## Cu(dmap)2 adsorbed on Al-terminated θ-CuAl2(001), dmap: 1-dimethylamino-2-propoxide
rev-vdW-DF2 results
smallest bond length between Cu of the adsorbate and Al of the surface: 2.31 Å
smallest bond length between O of the adsorbate and Al of the surface: 1.80 Å
smallest bond length between N of the adsorbate and Al of the surface: 2.26 Å
d_max(C-C) within the adsorbate: 1.54 Å
longest Cu-O bond length in the adsorbate: 2.19 Å
longest C-O bond length in the adsorbate: 1.42 Å